Calculated properties

Crystal & Symmetry & System & Functional & Remark & Result \\
\hline
W2AuAl & I4/mmm & - & MACE-MPA-0 (machine-learned potential) & - & volume per atom 15.8 Å³/atom \\
ordered Ta₃W₀.₅Mo₀.₅ & Cmmm, orthorhombic & - & MACE-MPA-0 (machine-learned potential) & - & volume per atom 17.7 Å³/atom \\
ZnNi₃O₇ & R3̄, rhombohedral & - & DFT (PBEsol) & - & electron effective mass 1.68 m_0 \\
ordered Ta₀.₅Nb₀.₅W₃ & Cmmm, orthorhombic & - & PET-OMAD-S (machine-learned potential) & - & enthalpy of formation -0.05 eV/atom \\
VZr₆Sb₂ & P6̄2m, hexagonal & - & r2SCAN+rVV10 & - & N(E) within ~0.2 eV of E_F 0.765 states/eV per atom \\
Sc2InSe & R3m & - & PET-OMAD-S (machine-learned potential) & - & enthalpy of formation -1.02 eV/atom \\
BiAg₃Se₄ & Amm2, orthorhombic & - & WC & - & N(E) within ~0.4 eV of E_F 0.572 states/eV per atom \\
WZr₃Se₈ & R3̄m, rhombohedral & - & DFT (PBEsol) & doubtful: it includes the strain energy of another functional's geometry & enthalpy of formation -1.01 eV/atom \\
CuNi₃O & Pm3̄m, cubic & - & PET-OMat-S (machine-learned potential) & - & Voigt–Reuss–Hill shear modulus 37.70 GPa; E_Hill 97.93 GPa; C11 137.9 GPa; C12 52.73 GPa; C44 34.75 GPa; Poisson's ratio (Hill) 0.299 \\
ScTiPbN & P-3m1 & P-3m1 order with 0% unlike pairs & PBEsol+DMFT & - & calculated energy band gap 0.00 eV \\
Ge3Sn3Se4Te2 & C2/m & - & PET-OMAD-S (machine-learned potential) & without LO-TO splitting & highest phonon wavenumber at q = 0 (without LO–TO splitting) 149 cm^-1 \\
Mg₂SnF₆ & P6̄2m, hexagonal & ε_[0001] = +0.5%, uniaxial & DFT (PBEsol) & - & volume per atom 13.6 Å³/atom \\
HgCdMg₄S₆ & P1, triclinic & - & hybrid DFT (HSE06) & - & volume per atom 23.6 Å³/atom \\
AlLa₂Te & R3̄m, rhombohedral & - & SevenNet-l3i5 (machine-learned potential) & doubtful: it relaxed to a cell whose proportions differ from the given one's by over 8% & C44 38.04 GPa; Poisson's ratio (Hill) 0.317; isotropic aggregate V_P 3.538 km/s; v_t (polycrystal) 1.832 km/s; θ_D from the mean sound velocity 187.5 K \\
NbV3Se6Te2 & P3m1 & - & r2SCAN+D3(BJ) & - & enthalpy of formation -0.76 eV/atom \\
Al₂NP & R3m, rhombohedral & biaxial ε_∥ = -0.8%, (101̄0) plane & rSCAN & - & calculated energy band gap 0.00 eV \\